Computed values

AlN, Sc-N pair (Sc_Al–N_i), charge 0, spin 1/2, about Cs symmetry, nucleus: N with 1 N at 1.34 Å, 2 Al at 1.81 to 2.03 Å and 1 Sc at 2.08 Å, part of the defect and with the most spin, mean of 2 alike by HSE → nitrogen-14 hyperfine interaction tensor eigenvalue closest to zero -4.45 MHz, ¹⁴N A-tensor eigenvalue of intermediate magnitude -5.79 MHz, A(¹⁴N) principal value (largest in magnitude) 61.0 MHz, core-polarization contribution to the ¹⁴N isotropic hyperfine coupling constant -21.6 MHz